Calculated properties

Crystal; System; Functional; Remark; d_min(Ti-Cu) [angstrom]; d_min(Ti-Al) [angstrom]; Segregation-induced normal expansion of the grain boundary, relative to the undecorated boundary [angstrom]
Ti substituting for Cu at the Σ5 (310)[001] symmetric tilt grain boundary in θ-CuAl2; 1.1 solute atoms per nm²; r2SCAN; "may include another fault beside the boundary; a lower, rearranged form isn't counted"; 2.56; 2.66; 0.06